DFT results

Compound & Case & Theory & Result \\
\hline
gaseous RuH(SiCl3)(C6H6) & - & ωB97X-D3(BJ) & dipole moment 5.35 D \\
gaseous Pt(OH)(dmap) & name: (1-dimethylamino-2-propoxo)(hydroxo)platinum & ωB97M-V without VV10//ωB97X-D3(BJ) & dipole moment 6.50 D \\
gaseous Ti(SiHClI)I3 & - & ωB97X-D3(BJ) & dipole moment 1.82 D \\
gaseous Lu(C5H4SiMe3)3 (C5H4SiMe3 has SMILES C[Si](C)(C)c1cc[cH-]c1) & from the crystal with space group Pbca, 8 formula units per primitive cell & rev-vdW-DF2 & dipole moment 0.03 D; mean Lu-C bond length 2.635 Å \\